Simulation summary

Calculations on a neutral palladium-on-hafnium antisite defect (Pd_{Hf}) in AlHfNiPd (#186) (32-site supercell) with r2SCAN meta-GGA yield an electronic density of states near the Fermi level (within about 0.4 eV) of 0.528 states/eV per atom.
With DFT (PBEsol), we obtain for a lead substitutional (Pb_{Mg}) in hcp magnesium (1 of 36 replaced) an electronic density of states near the Fermi level (within about 0.4 eV) of 0.381 states/eV per atom.